Calculated properties

According to r2SCAN+rVV10, NaCsS in P4/nmm has a field gradient Vzz (Cs) of 0.93 ×10²¹ V/m², a field gradient's asymmetry (Cs) of 0.00, a quadrupole coupling size (Cs) of 0.077 MHz, a highest NQR line (Cs) of 0.016 MHz, a field gradient Vzz (Na) of 0.46 ×10²¹ V/m² and a field gradient's asymmetry (Na) of 0.00. At the r2SCAN+U level, MoNa$_2$F$_5$ in C2/c shows a field gradient Vzz (Na) of -0.62 ×10²¹ V/m², a field gradient's asymmetry (Na) of 0.69, a quadrupole coupling size (Na) of 1.56 MHz, a highest NQR line (Na) of 0.842 MHz, a field gradient Vzz (Mo) of 9.78 ×10²¹ V/m² and a field gradient's asymmetry (Mo) of 0.35. According to DFT-r2SCAN, AuSrSi$_3$ in I4mm has a field gradient Vzz (Sr) of 2.03 ×10²¹ V/m², a field gradient's asymmetry (Sr) of 0.00, a quadrupole coupling size (Sr) of 15.0 MHz and a highest NQR line (Sr) of 2.49 MHz. According to DFT-r2SCAN, PrCoC$_6$N$_6$ in P6$_3$/mmc has a field gradient Vzz (Co) of -0.117 ×10²¹ V/m², a field gradient's asymmetry (Co) of 0.00, a quadrupole coupling size (Co) of 1.19 MHz, a highest NQR line (Co) of 0.255 MHz, a field gradient Vzz (C) of -5.67 ×10²¹ V/m² and a field gradient's asymmetry (C) of 0.04. At the DFT-r2SCAN level, CoLaC$_2$ in Cc shows a field gradient Vzz (La) of 6.36 ×10²¹ V/m², a field gradient's asymmetry (La) of 0.13, a quadrupole coupling size (La) of 31.7 MHz, a highest NQR line (La) of 6.77 MHz, a field gradient Vzz (Co) of -4.68 ×10²¹ V/m² and a field gradient's asymmetry (Co) of 0.48. At the DFT-r2SCAN level, Sn$_2$Cu$_2$ScLa in P$\bar{3}$m1 shows a field gradient Vzz (La) of -3.72 ×10²¹ V/m², a field gradient's asymmetry (La) of 0.00, a quadrupole coupling size (La) of 18.5 MHz, a highest NQR line (La) of 3.97 MHz, a field gradient Vzz (Sc) of -0.11 ×10²¹ V/m² and a field gradient's asymmetry (Sc) of 0.00. According to DFT-r2SCAN, ReCa$_2$KN$_4$ in Pmn2$_1$ has a field gradient Vzz (K) of 1.36 ×10²¹ V/m², a field gradient's asymmetry (K) of 0.86, a quadrupole coupling size (K) of 1.99 MHz, a highest NQR line (K) of 1.11 MHz, a field gradient Vzz (Ca) of -3.30 ×10²¹ V/m² and a field gradient's asymmetry (Ca) of 0.41. According to DFT-r2SCAN, NaUO2(BO3) in Pbcm has a field gradient Vzz (Na) of 1.62 ×10²¹ V/m², a field gradient's asymmetry (Na) of 0.39, a quadrupole coupling size (Na) of 4.08 MHz, a highest NQR line (Na) of 2.09 MHz, a field gradient Vzz (U) of 94.2 ×10²¹ V/m² and a field gradient's asymmetry (U) of 0.08. According to DFT-r2SCAN, SnHf$_2$N MAX phase in P6$_3$/mmc has a field gradient Vzz (Hf) of 6.99 ×10²¹ V/m², a field gradient's asymmetry (Hf) of 0.00, a quadrupole coupling size (Hf) of 570 MHz, a highest NQR line (Hf) of 122 MHz, a field gradient Vzz (Sn) of -23.5 ×10²¹ V/m² and a field gradient's asymmetry (Sn) of 0.00. At the r2SCAN+rVV10 level, BiBa$_8$As$_3$I$_4$ in R$\bar{3}$m shows a field gradient Vzz (Bi) of 12.1 ×10²¹ V/m², a field gradient's asymmetry (Bi) of 0.00, a quadrupole coupling size (Bi) of 123 MHz, a highest NQR line (Bi) of 20.5 MHz, a field gradient Vzz (As) of 2.96 ×10²¹ V/m² and a field gradient's asymmetry (As) of 0.48. According to DFT-r2SCAN, Ga$_4$Pd$_2$Y in Pnma has a field gradient Vzz (Y) of 3.10 ×10²¹ V/m² and a field gradient's asymmetry (Y) of 0.82. According to DFT-r2SCAN, Y8CN3S3 in R-3m has a field gradient Vzz (C) of 0.22 ×10²¹ V/m², a field gradient's asymmetry (C) of 0.00, a field gradient Vzz (N) of -0.35 ×10²¹ V/m², a field gradient's asymmetry (N) of 0.61, a quadrupole coupling size (N) of 0.171 MHz and a highest NQR line (N) of 0.155 MHz. At the DFT-r2SCAN level, Zr3TlS in Cmcm shows a field gradient Vzz (Tl) of 21.8 ×10²¹ V/m², a field gradient's asymmetry (Tl) of 0.50, a field gradient Vzz (S) of -1.74 ×10²¹ V/m², a field gradient's asymmetry (S) of 0.49, a quadrupole coupling size (S) of 2.93 MHz and a highest NQR line (S) of 1.52 MHz. At the DFT-r2SCAN level, Sn$_2$In$_8$Pd in C2/m shows a field gradient Vzz (Pd) of -1.54 ×10²¹ V/m², a field gradient's asymmetry (Pd) of 0.22, a quadrupole coupling size (Pd) of 24.5 MHz, a highest NQR line (Pd) of 7.29 MHz, a field gradient Vzz (Sn) of -4.42 ×10²¹ V/m² and a field gradient's asymmetry (Sn) of 1. According to r2SCAN+rVV10, C$_2$H$_8$ClN$_5$O in P$\bar{1}$ has a field gradient Vzz (O) of -13.4 ×10²¹ V/m², a field gradient's asymmetry (O) of 0.80, a quadrupole coupling size (O) of 8.27 MHz, a highest NQR line (O) of 2.26 MHz, a field gradient Vzz (Cl) of 1.61 ×10²¹ V/m² and a field gradient's asymmetry (Cl) of 0.17. At the DFT-r2SCAN level, AcUN3 in Pm-3m shows a field gradient Vzz (Ac) of 0.00 ×10²¹ V/m², a field gradient Vzz (U) of 0.00 ×10²¹ V/m², a field gradient Vzz (N) of -2.13 ×10²¹ V/m², a field gradient's asymmetry (N) of 0.00, a quadrupole coupling size (N) of 1.05 MHz and a highest NQR line (N) of 0.789 MHz.